RPBE//rev-vdW-DF2 predicts that H2 adsorbed on the Al-terminated Al3Ti(110) surface pre-covered by 11.4 Cl nm⁻² (1.4 nm² cell) (remark: the layer has a lower arrangement that the search missed; may include a further rebuilding of the surface; a rough estimate, and no saddle) has an adlayer penetration energy, referenced to the gas-phase molecule of 1.62 eV.
rev-vdW-DF2 predicts that RuF5 on Ru/Si-terminated RuSi(110) (CsCl type) with 6.2 Cl/nm² precoverage (0.97 nm² cell) (remark: the search may have missed a lower arrangement of the layer; a rough estimate, and no saddle) has an adlayer penetration energy, referenced to the gas-phase molecule of 0.16 eV.
optB88-vdW//rev-vdW-DF2 predicts that MoCl4 adsorbed on Si-terminated Mo3Si(110) precovered with 7.4 CH3 per nm² (1.35 nm² cell) (remark: the layer has a lower arrangement that the search missed; a rough estimate, and no saddle; the path's top lies elsewhere) has an adlayer penetration energy, referenced to the gas-phase molecule of 0.50 eV.
r2SCAN+rVV10//rev-vdW-DF2 predicts that MoBr4 adsorbed on CO-precovered Mo(110) with 10.7 CO per nm² (1.12 nm² cell) (remark: a rough estimate, and no saddle; the path's top lies elsewhere) has an adlayer penetration energy, referenced to the gas-phase molecule of 0.68 eV.
r2SCAN+rVV10//rev-vdW-DF2 predicts that Sc(Me-amd)3 adsorbed on Al/Sc-terminated Al3Sc(111) precovered with 6.9 CH3 per nm² (2.03 nm² cell, Me-amd: N,N'-dimethylacetamidinate) (remark: a rough estimate, and no saddle; the path's top lies elsewhere) has an adlayer penetration energy, referenced to the gas-phase molecule of 0.89 eV.
RPBE//rev-vdW-DF2 gives Rh(CH2CHCH2)(CO)2 adsorbate on RhSi(011) in the MnP structure type (axis setting b < a < c), Si-terminated and precovered with 7.6 I atoms per nm² (1.58 nm² cell) (remark: a rough estimate, and no saddle; the path's top lies elsewhere) an adlayer penetration energy, referenced to the gas-phase molecule of 3.12 eV.
rev-vdW-DF2 gives Al(CH3CH(CH2)CH3)3 adsorbed on Al-terminated θ-CuAl2(001) precovered with 7.1 Cl per nm² (1.83 nm² cell) (remark: a rough estimate, and no saddle; the path's top lies elsewhere) an adlayer penetration energy, referenced to the gas-phase molecule of 0.62 eV.
optB88-vdW//rev-vdW-DF2 predicts that H2 adsorbed on (110)-oriented, Al/Rh-terminated RhAl after prior adsorption of 9.9 F atoms per nm² (1.01 nm² cell) (remark: the layer has a lower arrangement that the search missed; the search may have missed a lower arrangement of the layer; may include a further rebuilding of the surface; a rough estimate, and no saddle) has an adlayer penetration energy, referenced to the gas-phase molecule of 0.15 eV.